Simulation summary

Task: estimate the PBEsol on r2SCAN geometries result for the recoil ejection of HfCl4 from the surface of initially bare amorphous HfO2, then modified (O replaced by 2 Cl: 2.5 per nm²) (kick along the outward normal to the group HfCl4 as a whole with ligands that it shared with its neighbours, which has 2 Hf-O and 4 Cl-Hf bonds to the surface and whose Hf lies 2.38 Å below the highest atom, 1.19 nm² cell at 0 K) (remark: not checked against measurements; a learned potential made the glass).
Answer: energy required to fully detach neutral HfCl4 without re-optimisation of either fragment 13.55 eV

Q: What does PBEsol on r2SCAN geometries give for the recoil ejection of SiI from the surface of H/Si(111) (initially one H atop each surface Si) with 2.6 × 10¹⁴ cm⁻² of the H replaced by I (recoil group: whole SiI, direction: outward normal, Si-Si bonds to surface: 3, depth of group's Si below highest atom: 2.48 Å, cell: 1.15 nm², temperature: 0 K) (remark: the same calculation in r2SCAN missed its lab check on differences between elements' cohesive energies)?
A: The energy required to fully detach neutral SiI without re-optimisation of either fragment is 6.17 eV.